Calculated properties

When hexafluorobutadiene adsorbed on bare bixbyite Y2O3(111) (coverage 0.52 per nm², reacted: split into 2 × F (on Y) and C4F4 (on O and Y), 2 C-F bonds opened) is calculated with rev-vdW-DF2//r2SCAN+rVV10 (remark: not checked against measurements; other products may be lower), the reactive adsorption energy relative to the gas-phase molecule (negative = exothermic) is -6.10 eV.
When an O atom (neighbours Ga at 1.81 Å (which has 4 O), Ga at 2.01 Å (6 O), In at 2.22 Å (3 O); 3.68 Å from the defect) at an O vacancy holding one H (charge -1; as H on metal; the missing O was bonded to 1 In and 2 Ga; nearest metals Ga at 1.6 Å, Ga at 2.0 Å, In at 2.2 Å, Ga at 3.3 Å and Ga at 3.3 Å) in a-InGaO (In:Ga = 1:5) is calculated with r2SCAN ΔSCF (remark: not checked against measurements; a learned potential made the glass; metals trap two of the electrons, and in HSE06 such forms are almost never as stable as charge +1; without the cell's charged background, about 0.2 eV higher per unit of positive charge), the O 1s core-level binding energy shift relative to the O average in the defect-free film is -0.74 eV.
When Rh migration by the vacancy mechanism in RuAl (space group Pm-3m) (on Ru's site, paired with a vacancy of Ru) is calculated with PBEsol on r2SCAN geometries (remark: not checked against measurements; activation energies built on it missed their lab check), the migration barrier in all three dimensions is 2.37 eV and the E_saddle,max (solute hops) − E_min (solute–vacancy pair) is 2.34 eV.
When a substitutional vanadium impurity at the aluminum site in α-Al2O3 (space group R-3c) (net spin 1 μB at charge +1 and 2 μB at charge 0) is calculated with HISS (remark: this method missed its lab check), the (0/1+) thermodynamic transition level above the valence band edge is 2.87 eV and the (0/1+) thermodynamic transition level below the conduction band edge is 6.57 eV.
When a surface O atom (bonded to 2 Ta, and to Zr of the adsorbate; 2.6 Å below the adsorbate-free surface's top heavy atom) beside the adsorbed product of the step O-Zr(NMe2)3* + H2O → O-Zr(NMe2)2(OH)* + HNMe2 (earlier: Zr(NMe2)4 binds at O-H and loses NMe2 as HNMe2) on amorphous Ta2O5 with 4.7 OH per nm² (coverage 0.79 per nm²) is calculated with r2SCAN ΔSCF on r2SCAN+rVV10 geometries (remark: its lab check passed, but had no case like this; one small patch, and a learned potential made the glass; the surface is metastable, as it has a lower form; one NMe2 had taken a further hydrogen beforehand, which the equation doesn't show; the product may have lower forms), the E_B(O 1s) (adsorbate-free surface E_vac = 0, calibrated to one experimental line) is 535.61 eV, the ΔBE(O 1s) vs. the substrate peak is 0.38 eV, the initial-state term of ΔE_B(O 1s) relative to the substrate line is 0.32 eV and the O 1s final-state shift vs. the substrate line is 0.06 eV.
When a surface O atom (bonded to Ti, and to Zr of the adsorbate; 0.3 Å above the adsorbate-free surface's top heavy atom) beside the adsorbed product of the step O-H* + Zr(NMe2)4 → O-Zr(NMe2)3* + HNMe2 on hydroxylated anatase TiO2(001) surface (4.7 terminal OH/nm²) (coverage 0.78 per nm²) is calculated with PBEsol ΔSCF on r2SCAN+rVV10 geometries (remark: its lab check passed, but had no case like this; the real surface's full reconstruction is left out; the product may have lower forms), the E_B(O 1s) (adsorbate-free surface E_vac = 0, calibrated to one experimental line) is 535.35 eV and the ΔBE(O 1s) vs. the substrate peak is -0.34 eV.
When the etch step (*O)2SiF2 + HCl(g) → (*O)SiClF2 + *OH (HCl breaking the Si-O back bond; once the site has reacted with 1 HF) on α-cristobalite SiO2(101) with 4.9 NH2 per 100 Å² (1.63 nm² cell) is calculated with transition-state theory on RPBE//r2SCAN+rVV10 (remark: r2SCAN+rVV10 missed its lab check on barriers; a proton is already shared or passed in the adsorbed state; the surface is metastable, as it has a lower form; this method's largest rise lies between other states), the log base 10 of the per-second reaction rate constant of the adsorbed species at 25 °C is -15.9 and the log base 10 of the per-second reaction rate constant of the adsorbed species at 250 °C is -3.8.
When a substitutional carbon impurity at the silicon site paired with a substitutional carbon impurity at the silicon site in β-N4Si3 (net spin 0 μB at charge -2 and 1 μB at charge -3, in a metastable form at charge -2) is calculated with HISS + one-dimensional multiphonon theory with HSE06 coupling (remark: it has rearranged away from the named sites; one charge is never the lowest (negative U); the carrier changes its orbital on the way; one vibration describes it poorly; from an extrapolated curve; the repulsion is overstated; such values missed their lab check badly, and real capture can be far faster), the direct multiphonon electron capture cross-section at 300 K, charge state -2 is 5.4e-22 cm².
We ran r2SCAN-D4//ωB97X-D3(BJ) on the gas-phase reaction of the precursor Ir(hfac)(CO) with the co-reactant Si2H6, giving Ir(SiH3)2(hfac)(CO) by oxidative addition (hfac: hexafluoroacetylacetonate) (remark: the same calculation in ωB97M-V missed its lab check on transition metals' reaction enthalpies) and found that its ΔH of reaction at 298 K is -295.3 kJ/mol.
When a C atom (bonded to 3 H and S) of intact adsorbed MeSH on (-111)-oriented monoclinic ZrO2 after surface hydroxylation (4.5 × 10¹⁴ OH/cm² in bridging sites) (coverage 0.75 per nm²) is calculated with r2SCAN ΔSCF on r2SCAN+rVV10 geometries (remark: not checked against measurements; at best metastable, as a reacted form is lower), the core-level C 1s binding-energy shift (relative to C bonded to 3 H and S in gaseous MeSH) is -1.06 eV, the initial-state part of the C 1s shift (relative to C bonded to 3 H and S in gaseous MeSH) is 0.34 eV and the final-state (screening) part of the C 1s shift (relative to C bonded to 3 H and S in gaseous MeSH) is -1.40 eV.
We ran ωB97X-D3(BJ) on the transition state of the gas-phase oxidative addition Rh(Me-amd)(CO)2 + HBr → RhH(Me-amd)Br(CO)2 (singlet path; Me-amd: N,N'-dimethylacetamidinate) and found that its breaking bromine–hydrogen bond distance is 1.84 Å, its Mayer bond order (MBO) of the Br–H bond being broken is 0.34, its bond-forming Rh···Br distance is 2.70 Å, its Rh–Br Mayer bond order (forming bond) is 0.61, its bond-forming Rh···H distance is 1.59 Å and its Rh–H Mayer bond order (forming bond) is 0.59.
When a surface Mo atom (bonded to 10 Mo, and to I of the adsorbate; level with the adsorbate-free surface's top heavy atom; one of 8 alike) beside reacted TiI4 (split into I3Ti (on Mo) and I (on Mo)) on bare Mo(110) slab (coverage 0.89 per nm²) is calculated with r2SCAN+rVV10 (remark: other products may be lower), the lower end of the Mo–Mo bond-length range is 2.63 Å, the upper end of the Mo–Mo bond-length range is 3.17 Å and the Mo–I bond length to the adsorbate is 3.12 Å.